Q: What does PBEsol ΔSCF on r2SCAN+rVV10 geometries give for a surface Hf atom (bonded to 6 O, and to N of the adsorbate; 1.5 Å below the adsorbate-free surface's top heavy atom) beside the adsorbed product of the step O-H* + O-Hf(NEt2)3* → (O)2Hf(NEt2)2* + HNEt2 (earlier: Hf(NEt2)4 binds at O-H and loses NEt2 as HNEt2) on hydroxylated (-111) surface of monoclinic HfO2 with 2.3 terminal and 2.3 bridging OH groups per nm² (coverage 0.76 × 10¹⁴ cm⁻²) (remark: its lab check passed, but had no case like this; its calibration, in a metal, may not carry over; the product may have lower forms; less sure for a transition metal in a compound)?
A: The Hf 4f7/2 XPS binding energy referred to the vacuum level of the surface before adsorption and calibrated to a single measured peak is 20.81 eV.